| Formula | Space group | Functional | Mixing energy relative to K<sub>2</sub>TiF<sub>6</sub> and Tl<sub>2</sub>TiF<sub>6</sub> in the P-3m1 structure [meV/atom] |
|---|---|---|---|
| trigonal KTlTiF<sub>6</sub> | P3m1 | SCAN | 5.812 |